First-principles data

hexagonal Hf6BeSb2 (space group P-62m) by DFT (PBEsol) -> formation energy -0.47 eV/atom
trigonal Rb2Ga4O7 (space group P-31m) by r2SCAN meta-GGA -> formation energy -2.02 eV/atom
cubic SrPtGa (space group P213) by r2SCAN meta-GGA -> formation energy -0.92 eV/atom
Ti5Sn5O14 (space group P1) by DFT (PBEsol) -> formation energy -2.24 eV/atom